DFT results

double perovskite NaBa<sub>2</sub>IO<sub>6</sub>, temperature: 300
functional: r2SCAN
share of the heat-carrying phonons' scattering that is by four-phonon collisions at 300 K by the Boltzmann equation in r2SCAN: 30 %
free path beyond which half of the heat is carried at 300 K by the Boltzmann equation in r2SCAN: 23.8 nm

CaZnNBr (Cmcm), temperature: 300
functional: r2SCAN
share of the heat-carrying phonons' scattering that is by four-phonon collisions at 300 K by the Boltzmann equation in r2SCAN: 12 %
free path beyond which half of the heat is carried at 300 K by the Boltzmann equation in r2SCAN: 34.8 nm

Th<sub>2</sub>N<sub>2</sub>S (P-3m1, trigonal), temperature: 300
functional: r2SCAN
share of the heat-carrying phonons' scattering that is by four-phonon collisions at 300 K by the Boltzmann equation in r2SCAN: 4 %
free path beyond which half of the heat is carried at 300 K by the Boltzmann equation in r2SCAN: 74.7 nm

BaBe<sub>2</sub>N<sub>2</sub> (I4/mcm, tetragonal), temperature: 300
functional: r2SCAN
share of the heat-carrying phonons' scattering that is by four-phonon collisions at 300 K by the Boltzmann equation in r2SCAN: 9 %
free path beyond which half of the heat is carried at 300 K by the Boltzmann equation in r2SCAN: 17.6 nm